Simulation summary

Al-doped tetragonal (P42/nmc) Hf₀.₅Zr₀.₅O₂ with Al on 6.25% of cation sites and compensating vacancies on 1.56% of O sites, clamped to the polar phase's (001) plane at -3% biaxial strain, in its own lowest orientation, one quasi-random Hf15Zr15Al2O63 cell; r2SCAN+rVV10 (remark: the tetragonal cell is distorted, and is tetragonal only on average); effective number of nearest neighbors of O: 3.1; average length of bonds to O: 2.089 angstrom
ZrO₂ in the tetragonal P42/nmc phase with 12.5% lutetium and 12.5% tantalum substitution on the cation sublattice, stress-free, one quasi-random Zr24Lu4Ta4O64 cell; r2SCAN+rVV10; effective number of nearest neighbors of O: 3.2; average length of bonds to O: 2.135 angstrom
Hf₀.₅Zr₀.₅O₂:(Gd,F) in the polar Pca2₁ phase, 6.25% cation-site Gd and 3.12% anion-site F, stress-free, one quasi-random Hf15Zr15Gd2O62F2 cell; r2SCAN+rVV10; effective number of nearest neighbors of O: 3.4; average length of bonds to O: 2.143 angstrom; effective number of nearest neighbors of F: 3.0; average length of bonds to F: 2.210 angstrom
polar Pca2₁ phase of Hf₀.₅Zr₀.₅O₂ with 6.25 cat.% Sc and compensating vacancies on 1.56% of O sites, stress-free, one quasi-random Hf15Zr15Sc2O63 cell; r2SCAN+rVV10; effective number of nearest neighbors of O: 3.4; average length of bonds to O: 2.134 angstrom
Y-doped antipolar orthorhombic Pbca Hf₀.₅Zr₀.₅O₂ with 6.25% Y on the cation sites and 1.56% charge-compensating O vacancies on the O sites, clamped to the polar phase's (001) plane at +3% biaxial strain, in its own lowest orientation, one quasi-random Hf15Zr15Y2O63 cell; r2SCAN+rVV10; effective number of nearest neighbors of O: 3.4; average length of bonds to O: 2.161 angstrom
Al-Ta co-doped m-ZrO₂ (P21/c), 6.25 cat% Al and 6.25 cat% Ta, clamped to the polar phase's (001) plane at 0% biaxial strain, in its own lowest orientation, one quasi-random Zr28Al2Ta2O64 cell; r2SCAN+rVV10; effective number of nearest neighbors of O: 3.3; average length of bonds to O: 2.119 angstrom
antipolar orthorhombic (Pbca) Hf0.5Zr0.5O2 with Te on 3.12% of the cation sites, stress-free, one quasi-random Zr16Hf15TeO64 cell; r2SCAN+rVV10; effective number of nearest neighbors of O: 3.4; average length of bonds to O: 2.140 angstrom
wurtzite AlN with substitutional Zn (8.33% of cations) and substitutional O (8.33% of anions), stress-free, one quasi-random Al44Zn4N44O4 cell; r2SCAN+rVV10; effective number of nearest neighbors of O: 3.4; average length of bonds to O: 1.901 angstrom